formula, symmetry, system, theory, remark, result
a-Ga-Zn-O (cation ratio Ga:Zn = 2:1), -, "Ga atom (neighbours O at 1.84, 1.86 and 1.88 Å; nearest metal Zn at 2.62 Å; 2.4 Å from the defect) with the most spin in its sphere at an O vacancy holding one H (charge 0; as H on metal; the missing O was bonded to 2 Ga and 1 Zn; nearest metals Zn at 1.8 Å, Ga at 1.8 Å, Ga at 2.4 Å, Ga at 3.0 Å and Ga at 3.3 Å)", LAK on r2SCAN geometries, not checked against measurements; a learned potential made the glass; the isotropic part lacks core polarization; this form is never the stable one in HSE06, ⁶⁹Ga Fermi-contact hyperfine constant 1760 MHz; smallest-magnitude principal value of the ⁶⁹Ga hyperfine tensor 1689 MHz; intermediate-magnitude principal component of the gallium-69 hyperfine interaction 1691 MHz; largest-magnitude principal value of the ⁶⁹Ga hyperfine tensor 1901 MHz
Sr-doped monoclinic ZrO₂ (P21/c) with Sr on 6.25% of cation sites and charge-compensating vacancies on 3.12% of O sites, -, "stress-free, one quasi-random Zr30Sr2O62 cell", r2SCAN+rVV10, -, ECN of Sr 5.7; average bond length l_av of Sr 2.392 Å; ECN of Zr 6.5; average bond length l_av of Zr 2.136 Å; ECN of O 3.3; average bond length l_av of O 2.143 Å
ruthenium metal, P6₃/mmc, "Mo_Ru at the prismatic ⟨a⟩ edge dislocation, Burgers vector 1/3⟨11-20⟩, line along [0001], glide plane (1-100), one defect per 8.5 Å of line", DFT-PBEsol, the same calculation in r2SCAN missed its lab check in other metals, binding energy to the dislocation (positive = attractive) 0.42 eV
near-interface Ga dangling bond with three N back-bonds at Al₂O₃/Al₀.₂₅Ga₀.₇₅N(0001), -, "0.8 Å into the Al0.25Ga0.75N from interface 1, the Ga face, (0001), of Al0.25Ga0.75N against Al2O3", HISS, one site in one model; shallow levels aren't counted, thermodynamically stable charge state for E_F at the Al₀.₂₅Ga₀.₇₅N valence band maximum 1 e; stable charge q at the Al₀.₂₅Ga₀.₇₅N conduction-band edge Fermi level position -1 e
amorphous SiO₂ film surface with an areal OH density of 4.1/nm², -, "reaction O-H* + Si(nPr)Cl3 → O-Si(nPr)Cl2* + HCl (Si(nPr)Cl3 = trichloro(propyl)silane), 1.45 nm² cell, gas at 10 Pa", transition-state theory on ωB97M-V//r2SCAN+rVV10, not checked against measurements; one patch of a glass that a learned potential made; the slab has a lower form, "E_a for desorption of the gaseous product (Arrhenius, 250 °C) 0.35 eV; log10 of the rate coefficient for desorption of the gaseous product in s⁻¹ at 250 °C 11.7"
gas-phase reaction Pt(MeCp)Me3 + H2 → Pt(MeCp)HMe2 + CH4, -, -, r2SCAN-D4//PBE0-D3(BJ), not checked against measurements; oxidative addition wasn't searched, "ΔH^‡ at 298 K for one step, referenced to isolated reactants 151.9 kJ/mol"
isolated system of one neutral bromine atom and one neutral antimony atom, -, "lowest electronic state found, classical scattering by the repulsive part of the potential, by centre-of-mass energy", scalar-relativistic LDA, not checked against measurements, transport cross section at 100 eV 5.04 Å²; transport cross section at 300 eV 3.16 Å²; transport cross section at 1000 eV 1.76 Å²; transport cross section at 3000 eV 0.920 Å²
the gas-phase dissociation MoHF4 → MoHF3 + F, -, -, PBE0-D3(BJ)//ωB97X-D3(BJ), not checked against measurements, bond dissociation energy at 0 K 3.74 eV
carbon-doped oxide (SiCOH) with one CH3 per Si (amorphous Si₂₂C₂₂O₃₃H₆₆ model), -, "one Ar atom, at one cell's bottleneck, centred 1.66 Å from the nearest atom of the undisturbed glass, closest contact Ar to H 2.53 Å, at the transition state", r2SCAN+rVV10, "the glass is a bond-switching model; the gas only turns or shifts at the saddle; one of the path's saddles is unconfirmed, so the barrier may be too low", "guest harm. vib. freq. (highest, glass fixed) 140 cm^-1; guest harm. vib. freq. (2nd highest, glass fixed) 90 cm^-1"
Cu(100) whose terrace holds 3.9 I atoms per nm², -, "etch step *CuI + *I → CuI2(g) (the Cu is an adatom, and takes I from the terrace), 1.01 nm² cell", r2SCAN+rVV10, -, Cu-I separation at the saddle point (bond formed in the reaction) 3.20 Å; length of the shortest of 3 scissile Cu-I bonds in the transition-state geometry 2.61 Å; Cu–I separation at the saddle point (longest of 3 bonds broken in the reaction) 3.19 Å; lower limit of the imaginary vibrational frequency at the transition state 26 cm^-1
"a-InGaZnO₄ (low density, 4.75 g/cc)", -, "O atom (bonded to 2 In and 1 Ga; to 2 In and 1 Zn without the defect; 2.35 Å from the defect) at an O vacancy holding one H (charge +1; as H on metal; the missing O was bonded to 2 In and 1 Ga; nearest metals Ga at 1.9 Å, In at 2.4 Å, In at 2.9 Å, Zn at 3.3 Å and Zn at 4.0 Å)", LAK on r2SCAN geometries, such values missed their lab check; a learned potential made the glass, NQCC C_Q for ¹⁷O 5.37 MHz
"Nd-doped layered hexagonal AlN (25% of cation sites, layers held flat)", -, "stress-free, one quasi-random Al36Nd12N48 cell", HSE06 on r2SCAN+rVV10 geometries, not checked against measurements, energy above the wurtzite phase 311.1 meV per formula unit
interface between bcc Mo(110) and fcc Cu(111) containing 7.8 oxygen atoms per square nanometer, -, "listed from the bottom up, matched at 11:14 surface cells, strained by up to 1.7%, each crystal's close-packed rows turned from the last one's by 4°", DFT (r2SCAN), this method missed its lab check; an idealized interface, work of separation W_sep at the weakest plane 1.84 J/m^2
gaseous 1-dimethylamino-2-propanol (Hdmap), -, "C atom (bonded to 2 H, N and C), isolated molecule", r2SCAN+rVV10, -, min. C-H bond distance 1.09 Å; length of the longest carbon–hydrogen bond 1.11 Å; d_C-N 1.46 Å; carbon–carbon bond length 1.52 Å
Ge(100)-(2×1) with the dangling bond of each dimer atom saturated by H, -, "band of the Ge-Si stretch of Si bonded to three C and Ge (mixed with the motion of the slab's own bonds; one mode per cell) at the reacting site after the step Ge-H* + SiMe3(NMe2) → Ge-SiMe3* + HNMe2, 1.3 nm² cell", rev-vdW-DF2, the product may have lower forms, ⟨d⟩ of the stretching bonds 2.419 Å
Mo(C₆H₆)(a) → Mo(a) + C₆H₆(a) step on the Mo(110) slab with a pre-existing O adlayer of 10.7 atoms per nm², -, 1.12 nm² cell, optB88-vdW//rev-vdW-DF2, "the same calculation in rev-vdW-DF2 missed its lab check on clean surfaces' barriers; the layer rearranges into a higher form than its reference, and a lower one may exist; the layer has a lower arrangement that the search missed; only an estimate, as no saddle converged", reverse E_a relative to isolated adsorbed products 1.02 eV